monoclinic B4 Hf1 N4 Sn7 in Cm was studied in PBEsol (remark: doubtful: the cell and its end members may not have kept one structure), where its energy of mixing from Hf2BN and Sn2BN in the Cmcm structure equals -5.284 meV/atom.